gas-phase dissociative electron attachment e⁻ + Y(MeCp)2 → Y(MeCp)⁻ + MeCp by PBE0-D3(BJ)//ωB97X-D3(BJ) (remark: not checked against measurements) => thermodynamic energy threshold E_thr at 0 K 3.59 eV
gas-phase DEA channel Se(NCO)2 + e⁻ → Se(NCO)⁻ + NCO by PBE0-D3(BJ)//ωB97X-D3(BJ) (remark: not checked against measurements) => thermodynamic energy threshold E_thr at 0 K -0.03 eV